According to HSE06, K3NbS4 in I-43m has a volume of 29.8 Å³ per atom.

According to r²SCAN, Rb4MgI6 in R-3c has a volume of 45.0 Å³ per atom.

At the r²SCAN+rVV10 level, Pd2ICl3 in P1 shows a volume of 24.6 Å³ per atom.

According to r²SCAN+rVV10, tetragonal SmAuBi2 in P4/nmm, No. 129 has a volume of 26.3 Å³ per atom.

At the r²SCAN+rVV10 level, trigonal Na6Ba2CdO6 in P-31m, No. 162 shows a volume of 15.4 Å³ per atom.

According to r²SCAN+rVV10, tetragonal K2TeBr2Cl4 in I4/m, No. 87 has a volume of 29.6 Å³ per atom.

At the HSE06 level, Cs2CuMoCl6 in Fm-3m shows a volume of 26.5 Å³ per atom.

According to r²SCAN+rVV10, monoclinic K2GeTe3 in C2/m, No. 12 has a volume of 38.4 Å³ per atom.

At the r²SCAN level, Ac3CuGeO7 in P63 shows a volume of 15.3 Å³ per atom.

At the r²SCAN level, trigonal Lu2O2S in P-3m1, No. 164 shows a volume of 15.5 Å³ per atom.

At the r²SCAN level, orthorhombic Li3SbS4 in Pmn2_1, No. 31 shows a volume of 21.9 Å³ per atom.

According to r²SCAN+rVV10, orthorhombic Rb2GeBr2Cl2 in Fmm2, No. 42 has a volume of 33.1 Å³ per atom.